Calculated properties

CsK3Mg4F12 in Cmcm
functional: r2SCAN meta-GGA
shear modulus: 37 GPa
Young's modulus: 93 GPa

Tl4Zr2Si3O12 in R-3c
functional: r2SCAN meta-GGA
shear modulus: 53 GPa
Young's modulus: 137 GPa

BaLa9Ge2S8 in P4/nmm
functional: r2SCAN meta-GGA
shear modulus: 41 GPa
Young's modulus: 103 GPa

Zr4Pb3C2 in P3m1
functional: r2SCAN meta-GGA
shear modulus: 61 GPa
Young's modulus: 153 GPa

ScTa5C6 in C2/m
functional: r2SCAN meta-GGA
shear modulus: 229 GPa
Young's modulus: 551 GPa

Ni8GaSi15 in F-43m
functional: r2SCAN meta-GGA
shear modulus: 67 GPa
Young's modulus: 176 GPa

Ni4Ga3Si in R3
functional: r2SCAN meta-GGA
shear modulus: 81 GPa
Young's modulus: 211 GPa

Ta2Ir8Si in P4/mmm
functional: r2SCAN meta-GGA
shear modulus: 179 GPa
Young's modulus: 452 GPa

NaTi3O2N2 in R-3m
functional: r2SCAN meta-GGA
shear modulus: 127 GPa
Young's modulus: 311 GPa

Ti3Se4Br2 in C2/m
functional: DFT (PBEsol)
shear modulus: 20 GPa
Young's modulus: 48 GPa

NaInSnTeSe6 in C2
functional: r²SCAN+rVV10
shear modulus: 17 GPa
Young's modulus: 41 GPa

HfTi2N2 in Immm
functional: r2SCAN meta-GGA
shear modulus: 142 GPa
Young's modulus: 348 GPa

Zn3WO6 in R3
functional: r²SCAN+rVV10
shear modulus: 53 GPa
Young's modulus: 143 GPa

TiAsS2 in P-3m1
functional: r2SCAN meta-GGA
shear modulus: 20 GPa
Young's modulus: 49 GPa

Li3TlGa2O6 in Pc
functional: r²SCAN+rVV10
shear modulus: 32 GPa
Young's modulus: 85 GPa

spinel CoCr2O4 in Fd-3m
functional: r2SCAN meta-GGA
shear modulus: 83 GPa
Young's modulus: 218 GPa

Al2SiSe in P-4m2
functional: r²SCAN+rVV10
shear modulus: 37 GPa
Young's modulus: 94 GPa

Na8Al6HSi6O26Br in P1
functional: r2SCAN meta-GGA
shear modulus: 30 GPa
Young's modulus: 76 GPa

Lu5Co4Ge10 in P4/mbm
functional: r2SCAN meta-GGA
shear modulus: 63 GPa
Young's modulus: 161 GPa

MgTiOsIr in F-43m
functional: r2SCAN meta-GGA
shear modulus: 97 GPa
Young's modulus: 252 GPa

ScRhTe in P6_3mc
functional: r2SCAN meta-GGA
shear modulus: 32 GPa
Young's modulus: 86 GPa

Ti3Si2 in P63/mmc
functional: r2SCAN meta-GGA
shear modulus: 103 GPa
Young's modulus: 252 GPa

MgV2F12 in P-3
functional: r²SCAN+U+rVV10
shear modulus: 16 GPa
Young's modulus: 39 GPa

Hf2N3H2 in C2/m
functional: r²SCAN+D4
shear modulus: 104 GPa
Young's modulus: 261 GPa

CaMg3O4 in Cmmm
functional: r2SCAN meta-GGA
shear modulus: 108 GPa
Young's modulus: 262 GPa

osmium disilicide (OsSi2) in Cmce
functional: r2SCAN meta-GGA
shear modulus: 135 GPa
Young's modulus: 336 GPa

TeSe in P3121
functional: r²SCAN+rVV10
shear modulus: 13 GPa
Young's modulus: 34 GPa

Fe12CN2 in C2/c
functional: r2SCAN meta-GGA
shear modulus: 75 GPa
Young's modulus: 195 GPa

Al2Si2O7 in Pnma
functional: r2SCAN meta-GGA
shear modulus: 35 GPa
Young's modulus: 88 GPa

Na7ZnAlSi3O12 in P1
functional: r2SCAN meta-GGA
shear modulus: 36 GPa
Young's modulus: 93 GPa

MgScHfN3 in C2/m
functional: r2SCAN meta-GGA
shear modulus: 155 GPa
Young's modulus: 372 GPa

Mg9Ni4Cu5Sb9 in I-4m2
functional: r²SCAN+rVV10
shear modulus: 53 GPa
Young's modulus: 132 GPa